Formula; Symmetry; Case; Functional; Remark; Highest phonon wavenumber at q = 0 (without LO–TO splitting) [1/cm]
Ge4SiC3; P3m1; -; DFT-r2SCAN; without LO-TO splitting; 976
Zr6Al3CN2; C2/m, #12; -; HSE12s; without LO-TO splitting; 624
Au-Zn compound AuZn5; P-62m, #189; -; MACE-MPA-0 (machine-learned potential); without LO-TO splitting; 160
ruthenium tetroxide; C2/c, #15; at 1.5 GPa; HSE06+D3; without LO-TO splitting; 1040
chalcopyrite AgAlS2; I-42d; +1% uniaxial strain along [001]; DFT-PBEsol; without LO-TO splitting; 435
Ta-Ni compound TaNi; P4/nmm, #129; -; PET-MAD-S 1.6 (machine-learned potential); without LO-TO splitting; 232
praseodymium yttrium oxide (PrYO2); R-3m, #166; -; MACE-MPA-0 (machine-learned potential); without LO-TO splitting; 570
Ba2CdGa2O6; C2/m; -; r2SCAN+D3(BJ)-ATM; without LO-TO splitting; 748
InGaSTe; Pm, #6; -1% biaxial strain in the (001) plane; DFT-PBEsol; without LO-TO splitting; 316
In2Ga2AsSb3; P-4m2, #115; -; DFT-HSE06; without LO-TO splitting; 223
titanium vanadium tungsten silicide (TiVWSi6); Fmm2, #42; -; DFT-PBEsol; without LO-TO splitting; 399
Ti-Ir-Zn-Al compound TiIrZnAl; F-43m, #216; -; PET-OMat-S (machine-learned potential); without LO-TO splitting; 283